Calculated properties

Calculations on rhombohedral MoSTe (R3m, No. 160) with HSE06+D3(BJ)-ATM yield a calculated E$_{g}$ of 1.11 eV. With PBE, we obtain for rhombohedral BCr$_{2}$LaO$_{6}$ (R32, No. 155) ([1$\bar{1}$00]–[0001] shear strain: +2.25%) a calculated E$_{g}$ of 1.34 eV. Calculations on rhombohedral ClF$_{3}$Sr$_{2}$ (R3m, No. 160) with PBEsol yield a calculated E$_{g}$ of 5.90 eV. With HSE06, we obtain for hexagonal HgTe (P6$_{3}$/mmc, No. 194) a calculated E$_{g}$ of 0.00 eV. In the lab, HgTe (F-43m) shows a band gap of 0.0 eV (300 K). With RPBE, we obtain for trigonal C$_{4}$HfSi$_{3}$ (P3m1, No. 156) (under 5 GPa) a calculated E$_{g}$ of 0.91 eV. Calculations on trigonal Al$_{4}$S$_{2}$SeTe (P3m1, No. 156) (under 3 GPa) with LDA (VWN) yield a calculated E$_{g}$ of 0.22 eV. With LDA, we obtain for NbW3S8 (Imm2) a calculated E$_{g}$ of 0.00 eV. With HSE06@PBE, we obtain for SrPbAsI (Pmm2) a calculated E$_{g}$ of 0.64 eV. With PBE0@PBE, we obtain for monoclinic AsLi$_{6}$NbO$_{8}$ (P2, No. 3) (under uniaxial strain of +2% in the [010] direction) a calculated E$_{g}$ of 5.87 eV. With r2SCAN, we obtain for AgCu4Al5 (C2/m) (+3.6% uniaxial strain along [010], other dimensions held) a calculated E$_{g}$ of 0.00 eV. Calculations on monoclinic Al$_{4}$As$_{5}$Ga (Cm, No. 8) (under uniaxial strain of -1% in the [001] direction) with r2SCAN yield a calculated E$_{g}$ of 1.71 eV. Calculations on tetragonal CSi$_{6}$Sn (P$\bar{4}$2m, No. 111) (under uniaxial strain of +2.25% in the [001] direction) with RPBE yield a calculated E$_{g}$ of 0.00 eV.